Calculations on the gas-phase bond fission of ReF₂ yielding ReF + F with CCSD(T)//ωB97X-D3(BJ) (remark: not checked against measurements; a ground state's spin is unsure) yield a D_0 of 5.33 eV.